DFT results

Formula & System & Method & Remark & s contribution to the local spin moment in the PAW sphere [electrons] & p contribution to the atom's net spin in its projector augmented-wave (PAW) sphere [electrons] \\
\hline
low-density amorphous structure of InGaZnO$_{4}$ at 5.53 grams per cubic centimetre & O atom (neighbours Zn at 1.87 Å (which has 3 O), Ga at 1.88 Å (4 O), In at 2.01 Å (5 O); 4.05 Å from the defect) at an O vacancy holding one H (charge 0; as H on metal; the missing O was bonded to 2 In, 1 Ga and 1 Zn; nearest metals Ga at 1.8 Å, In at 2.0 Å, In at 2.5 Å, Zn at 2.6 Å and In at 3.2 Å) & DFT-r2SCAN & a learned potential made the glass; this form is never the stable one in HSE06 & 0.005 & 0.065 \\